[r2SCAN+rVV10] NiTeSe (P3m1), (112̄0) face, 3.7 Å thick film: CBM depth below vacuum = 4.31 eV
[PBEsol] trigonal Te (P3₁21), (0001) face, 6.0 Å thick film: CBM depth below vacuum = 4.91 eV [experiment: Te (hexagonal, P3121): electron affinity 4.44 eV]
[LDA] InGaSe₂ (R3m), two-dimensional crystal, 1L (remark: doubtful): CBM depth below vacuum = 4.77 eV
[r2SCAN+D3(BJ)] beta-PbO, two-dimensional crystal, 2 monolayers: CBM depth below vacuum = 2.13 eV